Calculated properties

KCoScBr₆ in C2 by r2SCAN+U+rVV10 -> ⟨q_Bader⟩(K) 0.86 e, ⟨q_Bader⟩(Co) 1.16 e, ⟨q_Bader⟩(Sc) 1.93 e, ⟨q_Bader⟩(Br) -0.66 e